Simulation summary

CH4N2S (space group Pmc2_1); GW (G0W0@HSE06); calculated smallest direct gap 6.342 eV